First-principles data

A (110) slab of RuPt5 in P4/mmm (t_film = 7.7 Å) was studied in PBEsol, where its electron work function equals 5.64 eV.

A (11-20) slab of BaCuBi in P-6m2 (t_film = 6.9 Å) was studied in PET-MAD-S 1.6 (machine-learned potential), where its E_surf equals 0.72 J/m².

A cobalt-on-nickel substitution (Co_Ni) in B20 NiSi in P213 (25% Co doping) was studied in PBEsol, where its DOS within ~0.4 eV of E_F equals 0.318 states/eV per atom.

Within HSE06, a (110) slab of Sr4RhAg in C2/c (t_film = 14.3 Å) is found to have a DOS within ~0.2 eV of E_F of 0.567 states/eV per atom.

A (100) slab of CaLa2Ni2 in Cmmm (t_film = 4.1 Å) was studied in HISS (remark: doubtful: it includes the strain energy of another functional's geometry), where its E_surf equals 0.77 J/m².

Within HSE06, a (110) slab of ordered Sn0.4Ge0.2Si0.4 in C2/m (8.2 Å film with H-terminated surfaces) is found to have an ionization potential (IP) of 5.12 eV.

Within LDA, a (111) slab of L12 VPd3 (t_film = 4.4 Å) is found to have a DOS within ~0.2 eV of E_F of 1.270 states/eV per atom, a degree of spin polarisation around E_F of 38.29 % and a largest on-site spin moment of 1.443 Bohr magnetons.

A phosphorus-on-nitrogen substitution (P_N) (site 2 of 2) in Nb8CN3 in P-3m1 (substituted fraction x = 1/12) was studied in r2SCAN, where its substitution energy equals 2.51 eV.

Within HSE06, a neutral Sr vacancy in SrIrCuZn in R3m (32-atom cell, from the pure elements) (remark: doubtful: it includes the strain energy of another functional's geometry) is found to have a defect formation enthalpy ΔH_f of 3.09 eV.

A (11-20) slab of AuAgCuIn in P3m1 (t_film = 7.5 Å) was studied in HSE06, where its calculated band gap equals 0.00 eV.

Within r2SCAN+D3(BJ), an indium-on-germanium substitution (In_Ge) in chalcopyrite ZnGeAs2 (substituted fraction x = 1/10) (remark: doubtful) is found to have a substitution energy of 0.05 eV.

Within DD-RSH-CAM, a gold-on-boron substitution (Au_B) in Mg3BN3 in P63/mmc (substituted fraction x = 1/6) is found to have a calculated largest gap near E_F of 1.744 eV, a calculated energy gap between occupied and unoccupied states of 1.689 eV, a M_tot per cell of 2 Bohr magnetons and a largest on-site spin moment of 0.562 Bohr magnetons.

A neutral Cs vacancy in CsRbCa2Bi2 in P4mm (24-atom cell) was studied in HSE06, where its calculated largest gap near E_F equals 1.226 eV and its largest on-site spin moment equals 0.298 Bohr magnetons.

Within PBEsol, TlInCuCl2Br2 in Cmcm (remark: doubtful: the cell and its end members may not have kept one structure) is found to have an excess enthalpy over a mechanical mixture of I4/mmm Tl2CuCl2Br2 and I4/mmm In2CuCl2Br2 of -2.385 meV atom⁻¹.

A (110) slab of ordered CoGa0.75Al0.25 in P4/mmm (t_film = 4.0 Å) was studied in PBEsol+DMFT, where its calculated band gap equals 0.00 eV.

A germanium-on-nitrogen substitution (Ge_N) (site 2 of 2) in wurtzite-derived ZnSiN2 (substituted fraction x = 1/16) was studied in PBEsol, where its M_tot per cell equals 1 Bohr magnetons and its largest on-site spin moment equals 0.185 Bohr magnetons.

Within BLYP, the (110) surface of Ba2SrSeO6 in Fm-3m (8.8 Å film) is found to have an ionization potential (IP) of 4.02 eV.

Within r2SCAN+D3(BJ)-ATM, Cs3As2Cl9 in P-3m1 is found to have a calculated largest gap near E_F of 2.721 eV and a calculated energy gap between occupied and unoccupied states of 2.721 eV.

Within PET-OMat-S (machine-learned potential), Hf2WTiC4 in R3m is found to have a lowest Γ-point phonon frequency excluding acoustic modes (imaginary reported as negative) of 77.98 cm⁻¹.

A (001) film of CuSn2 (about 12 Å thick, with Al for the outermost Sn) was studied in HSE06, where its calculated band gap equals 0.00 eV.

Within HSE06, a neutral Ti-on-Mo antisite (site 4 of 4) in TiNbMo6 in Amm2 (32-atom cell) is found to have a DOS within ~0.4 eV of E_F of 0.578 states/eV per atom.

Within OFR2, InBi3SSeTe4 in Cm is found to have a calculated band gap of 0.62 eV.

Within PBEsol, an arsenic-on-tin substitution (As_Sn) (site 2 of 6) in Sn3Ge4 in P1 (substituted fraction x = 1/12) is found to have a DOS within ~0.4 eV of E_F of 0.178 states/eV per atom.

A cadmium-on-silver substitution (Cd_Ag) (site 2 of 2) in Sc3PdAg3O8 in C2/m (substituted fraction x = 1/6) was studied in LC-ωPBE, where its calculated energy gap between occupied and unoccupied states equals 0.000 eV, its M_tot per cell equals 1 Bohr magnetons and its largest on-site spin moment equals 0.379 Bohr magnetons.